Calculated properties

Formula; Symmetry; Case; Theory; Remark; Result
SrAgTeCl; P4/nmm; -; PET-OMat-S (machine-learned potential); -; frequency of the lowest Γ-point optical mode (negative values denote imaginary frequencies) 24.36 1/cm
orthorhombic ZrInSn; Cmcm, orthorhombic; -; PET-MAD-S 1.6 (machine-learned potential); -; frequency of the lowest Γ-point optical mode (negative values denote imaginary frequencies) 57.51 1/cm
LuZrBi; P4/nmm; -; PBEsol; -; frequency of the lowest Γ-point optical mode (negative values denote imaginary frequencies) 54.63 1/cm
tetragonal Nb3Mn2Ag; P4/mmm, tetragonal; -; PBEsol; -; frequency of the lowest Γ-point optical mode (negative values denote imaginary frequencies) 75.89 1/cm
cubic Hf3Ir; Pm-3n, cubic; -; PBEsol; -; frequency of the lowest Γ-point optical mode (negative values denote imaginary frequencies) 55.00 1/cm
hexagonal LuHgPb; P63/mmc, hexagonal; -; PBEsol; -; frequency of the lowest Γ-point optical mode (negative values denote imaginary frequencies) -32.39 1/cm
orthorhombic GaAl4N5; Imm2, orthorhombic; -; PBEsol; -; "frequency of the lowest Γ-point optical mode (negative values denote imaginary frequencies) 154.5 1/cm; average ε_∞ 4.840; directionally averaged long-wavelength refractive index 2.200"
trigonal CdHgSTe; P3m1, trigonal; (11-20) biaxial strain, ε = +0.5%; Stillinger-Weber (force field); -; frequency of the lowest Γ-point optical mode (negative values denote imaginary frequencies) 59.82 1/cm
tetragonal Sc5PdIn4; P4/mmm, tetragonal; -; PET-OMAD-S (machine-learned potential); -; frequency of the lowest Γ-point optical mode (negative values denote imaginary frequencies) 46.92 1/cm
Ga6NP3As2; Pm; -; MACE-MPA-0+D3(BJ) (machine-learned potential); -; frequency of the lowest Γ-point optical mode (negative values denote imaginary frequencies) 63.78 1/cm
tetragonal NaMgAsO4; I-4, tetragonal; -; HSE06; -; frequency of the lowest Γ-point optical mode (negative values denote imaginary frequencies) 145.2 1/cm
tetragonal La2ScAg; I4/mmm, tetragonal; -; PET-OMat-S (machine-learned potential); -; frequency of the lowest Γ-point optical mode (negative values denote imaginary frequencies) 49.24 1/cm
trigonal HgMg3Se3Te; P3m1, trigonal; -; PET-OMat-S (machine-learned potential); -; frequency of the lowest Γ-point optical mode (negative values denote imaginary frequencies) 24.52 1/cm
tetragonal Ga4AlAs5; I-4, tetragonal; (001) biaxial strain, ε = +1%; r²SCAN; -; frequency of the lowest Γ-point optical mode (negative values denote imaginary frequencies) 97.15 1/cm
tetragonal LaAu2SbAs; P4/nmm, tetragonal; -; PET-OMat-S (machine-learned potential); -; frequency of the lowest Γ-point optical mode (negative values denote imaginary frequencies) -32.20 1/cm
trigonal Co6NiTa2Si2; P3m1, trigonal; -; SevenNet-l3i5 (machine-learned potential); -; frequency of the lowest Γ-point optical mode (negative values denote imaginary frequencies) 59.43 1/cm
rhombohedral Zr6Mo; R-3, rhombohedral; -; EAM (force field); -; frequency of the lowest Γ-point optical mode (negative values denote imaginary frequencies) 10.97 1/cm
tetragonal La2CdZnSb2O2; P-4m2, tetragonal; -; MACE-MPA-0 (machine-learned potential); -; frequency of the lowest Γ-point optical mode (negative values denote imaginary frequencies) 47.69 1/cm
C5H8NO3PS; P21/c; at 1.5 GPa; rVV10; -; frequency of the lowest Γ-point optical mode (negative values denote imaginary frequencies) 61.72 1/cm
AuNbN2; R-3m; -; LDA; -; frequency of the lowest Γ-point optical mode (negative values denote imaginary frequencies) 69.97 1/cm
Mo3Cu; Pm-3n; -; PET-OMat-S (machine-learned potential); -; frequency of the lowest Γ-point optical mode (negative values denote imaginary frequencies) -27.98 1/cm
tetragonal Ba2TiO3F2; P4/nmm, tetragonal; -; SevenNet-l3i5 (machine-learned potential); -; frequency of the lowest Γ-point optical mode (negative values denote imaginary frequencies) 41.80 1/cm
trigonal SrAlGeH; P3m1, trigonal; (10-10) biaxial strain, ε = +1%; r²SCAN; -; frequency of the lowest Γ-point optical mode (negative values denote imaginary frequencies) 117.6 1/cm
Pt6NiBi; P4/mmm; -; r²SCAN; doubtful: the run may have ended in a false, metastable or unconverged electronic or spin state; frequency of the lowest Γ-point optical mode (negative values denote imaginary frequencies) -154.8 1/cm